Computed values

Calculations on the Ge (001) surface (17.3 Å film, hydrogen-capped) with PET-OMat-S (machine-learned potential) yield a surface energy referenced to the bulk and molecular H2 of 0.476 J/m2.